{"formula": "(111)-stacked superlattice of perovskite-structured SrTiO3 and CaTiO3", "case": "alternating layers 3 and 1 cation planes thick, mechanically free", "xc": "LDA", "remark": "not checked against measurements", "ΔEf w.r.t. 0.75 SrTiO3 + 0.25 CaTiO3 (both perovskite) [meV per formula unit]": 52.5}